First-principles data

crystal & case & functional & remark & isotropic component of the aluminum-27 hyperfine interaction [MHz] & ²⁷Al dipolar hyperfine coupling b (A∥ = a_iso + 2b) [MHz] \\
\hline
AlN & nearest-neighbor Mg(Al)–B(Al) pair, charge +1, spin 1, about Cs symmetry, nucleus: Al with 4 N at 1.87 to 1.92 Å, 1.92 Å from the atom with the most spin & HSE06 hybrid DFT & the isotropic part lacks core polarization & -12.1 & 0.62 \\